DFT results

Q: What does r2SCAN give for InPtCoSc (space group F-43m, cubic)?
A: The interband contribution to ε2 at 3 eV is 12 and the interband contribution to ε2 at 5 eV is 9.1.

Q: What does r2SCAN give for PbTl2Pt3Ca3 (space group Amm2, orthorhombic)?
A: The interband contribution to ε2 at 3 eV is 10 and the interband contribution to ε2 at 5 eV is 6.3.

Q: What does r2SCAN give for ZnPdTi (space group I4mm, tetragonal)?
A: The interband contribution to ε2 at 0.5 eV is 26, the interband contribution to ε2 at 0.75 eV is 20, the interband contribution to ε2 at 1 eV is 27, the interband contribution to ε2 at 1.25 eV is 30, the interband contribution to ε2 at 1.5 eV is 34 and the interband contribution to ε2 at 2 eV is 19.

Q: What does r2SCAN give for PtVZr2N (space group P4/mmm, tetragonal)?
A: The interband contribution to ε2 at 3 eV is 14 and the interband contribution to ε2 at 5 eV is 10.